First-principles data

Task: estimate the PET-OMAD-S (machine-learned potential) result for a free-standing 2D crystal of Mo₂SeSTe₂ (remark: doubtful: the cell and its end members may not have kept one structure).
Answer: enthalpy of mixing from the two-dimensional end members MoSTe and MoSeTe of the same structure type -1.892 meV atom⁻¹

Q: What does DFT-PBEsol give for a free-standing 2D crystal of Mo₄Se₃STe₄ (remark: doubtful: the cell and its end members may not have kept one structure)?
A: The enthalpy of mixing from the two-dimensional end members MoSTe and MoSeTe of the same structure type is -2.023 meV atom⁻¹.

Task: estimate the Stillinger-Weber (force field) result for a sheet of Mo3SeS2Te3.
Answer: enthalpy of mixing from the two-dimensional end members MoSTe and MoSeTe of the same structure type 7.957 meV atom⁻¹